Computed values

r²SCAN gives MgAs<sub>2</sub>O<sub>6</sub> [P-42<sub>1</sub>m] a crystal density of 5.118 g cm⁻³, an average nearest-neighbor distance ⟨d<sub>NN</sub>⟩ of 1.784 Å, a lattice parameter a of 4.462 Å, a unit-cell edge length c of 8.805 Å and a mean distance between the arsenic site and the 6 closest atoms of 1.864 Å. PET-OMat-S+D3(BJ) (machine-learned potential) predicts that As<sub>2</sub>SSe<sub>2</sub> [R-3m] has an isotropic shear modulus μ (Hill approximation) of 21.07 GPa, a VRH-averaged elastic modulus E of 52.18 GPa, a c<sub>11</sub> of 100.3 GPa, a c<sub>12</sub> of 23.35 GPa, a c<sub>13</sub> of 18.96 GPa and a c<sub>33</sub> of 29.29 GPa. HISS predicts that TaCo4Al5 [P4/mmm] (+1% biaxial strain in the (001) plane) has a volume of 12.1 Å³ per atom. LDA gives K2CdGeSe4 [I-4] a calculated VBM–CBM gap of 1.42 eV.